Computed values

1. orthorhombic Rh$_{2}$Sb (space group Pnma): r²SCAN density 11.26 g cm⁻³, cohesive energy 4.82 eV per atom, total density of states (TDOS) at E$_{F}$ 0.612 per eV per atom
2. cubic TlMn$_{7}$O$_{12}$ (space group Im-3): r²SCAN density 6.41 g cm⁻³, signed distance to the hull of all other phases (positive above) 71 meV per atom, cohesive energy 4.84 eV per atom, total density of states (TDOS) at E$_{F}$ 0.17 per eV per atom
3. tetragonal Ta$_{13}$W$_{6}$Tl (space group P4/nmm): PBEsol density 17.46 g cm⁻³, signed distance to the hull of all other phases (positive above) 49 meV per atom, total density of states (TDOS) at E$_{F}$ 0.90 per eV per atom
4. Mn3Nb8O16 (space group Pmna): r²SCAN density 5.92 g cm⁻³, total density of states (TDOS) at E$_{F}$ 0.225 per eV per atom
5. rhombohedral RbYTe$_{2}$ (space group R-3m): r2SCAN+rVV10 density 4.83 g cm⁻³, signed distance to the hull of all other phases (positive above) -141 meV per atom, cohesive energy 4.19 eV per atom
6. tetragonal USbSe (space group P4/nmm): r²SCAN density 9.21 g cm⁻³, signed distance to the hull of all other phases (positive above) -93 meV per atom, cohesive energy 4.73 eV per atom, total density of states (TDOS) at E$_{F}$ 0.59 per eV per atom
7. alpha-Cr, NSP calculation: r²SCAN density 7.63 g cm⁻³, cohesive energy 3.23 eV per atom, total density of states (TDOS) at E$_{F}$ 0.585 per eV per atom [measured: Cr (Im-3m): cohesive energy 4.09 eV per atom (0 K); Cr (bcc, Im-3m): density 7.19 g/cm³ (293 K)]
8. monoclinic La$_{4}$Ti$_{3}$O$_{12}$ (space group P2$_{1}$/c): r²SCAN density 5.91 g cm⁻³, signed distance to the hull of all other phases (positive above) 51 meV per atom, cohesive energy 6.97 eV per atom
9. rhombohedral ZrTiFeNiSb$_{2}$ (space group R3m): r2SCAN+rVV10 density 7.76 g cm⁻³, signed distance to the hull of all other phases (positive above) 1 meV per atom, cohesive energy 5.02 eV per atom
10. trigonal LiSi$_{4}$Te (space group P-3m1): r2SCAN+rVV10 density 3.18 g cm⁻³, signed distance to the hull of all other phases (positive above) 162 meV per atom, cohesive energy 4.05 eV per atom
11. monoclinic ordered Hg$_{0.4}$Cd$_{0.5}$Zn$_{0.1}$Te$_{0.2}$S$_{0.8}$ (space group C2): r2SCAN+rVV10 density 6.15 g cm⁻³, signed distance to the hull of all other phases (positive above) 45 meV per atom, cohesive energy 2.57 eV per atom
12. monoclinic Bi$_{6}$MoO$_{9}$Cl$_{6}$ (space group C2/m): r2SCAN+D4 density 7.21 g cm⁻³, signed distance to the hull of all other phases (positive above) 26 meV per atom
13. trigonal Sc$_{2}$Ge$_{3}$Cl$_{12}$ (space group P31m): r2SCAN+rVV10 density 2.70 g cm⁻³, signed distance to the hull of all other phases (positive above) 48 meV per atom, cohesive energy 3.78 eV per atom
14. hexagonal ScHfTi$_{2}$N$_{4}$ (space group P6$_{3}$mc): r²SCAN density 7.47 g cm⁻³, signed distance to the hull of all other phases (positive above) 56 meV per atom, cohesive energy 6.84 eV per atom, total density of states (TDOS) at E$_{F}$ 0.41 per eV per atom
15. orthorhombic Bi$_{2}$Mg$_{7}$NiO$_{11}$ (space group Aem2): r2SCAN+U density 5.85 g cm⁻³, signed distance to the hull of all other phases (positive above) 44 meV per atom
16. trigonal Ti$_{3}$GaAlC$_{2}$ (space group P3m1): r²SCAN density 4.60 g cm⁻³, signed distance to the hull of all other phases (positive above) 73 meV per atom, cohesive energy 5.83 eV per atom, total density of states (TDOS) at E$_{F}$ 0.38 per eV per atom
17. trigonal TiRu$_{3}$Ge$_{2}$ (space group P-3m1): revTPSS density 10.12 g cm⁻³, total density of states (TDOS) at E$_{F}$ 0.08 per eV per atom
18. KY3In2Se6 (space group C2/m): r²SCAN density 4.86 g cm⁻³, signed distance to the hull of all other phases (positive above) 22 meV per atom, cohesive energy 4.46 eV per atom
19. Pt2FeAl (space group I4/mmm): r²SCAN density 13.95 g cm⁻³, signed distance to the hull of all other phases (positive above) 38 meV per atom, cohesive energy 5.58 eV per atom, total density of states (TDOS) at E$_{F}$ 0.31 per eV per atom
20. orthorhombic KBiIrO$_{6}$ (space group Imm2): r²SCAN density 6.28 g cm⁻³, signed distance to the hull of all other phases (positive above) 94 meV per atom, cohesive energy 4.00 eV per atom
21. Y7TiIr16O48 (space group P31m): r²SCAN density 8.57 g cm⁻³, signed distance to the hull of all other phases (positive above) 101 meV per atom, cohesive energy 5.57 eV per atom, total density of states (TDOS) at E$_{F}$ 0.25 per eV per atom
22. monoclinic InGa$_{2}$Te$_{3}$ (space group C2/m): r2SCAN+rVV10 density 5.00 g cm⁻³, signed distance to the hull of all other phases (positive above) 18 meV per atom, cohesive energy 3.09 eV per atom
23. tetragonal CdSb$_{2}$O$_{6}$ (space group P4$_{2}$/mnm): r²SCAN density 6.80 g cm⁻³, signed distance to the hull of all other phases (positive above) 48 meV per atom, cohesive energy 4.07 eV per atom
24. cubic Sr$_{2}$BiAlO$_{6}$ (space group Fm-3m): r²SCAN density 6.72 g cm⁻³, signed distance to the hull of all other phases (positive above) 36 meV per atom, cohesive energy 5.12 eV per atom